Si(100)-(2×1), with one H on each dimer atom, then modified (H replaced by F: 1.7 per nm²), recoil ejection of SiF from the surface, kick along the outward normal to the group SiF as a whole, which has 3 Si-Si bonds to the surface and whose Si lies 1.51 Å below the highest atom, 1.18 nm² cell at 0 K / r2SCAN+rVV10 on r2SCAN geometries (remark: the same calculation in r2SCAN missed its lab check on differences between elements' cohesive energies) / E$_{removal}$ (neutral SiF to infinite separation, unrelaxed): 6.58 eV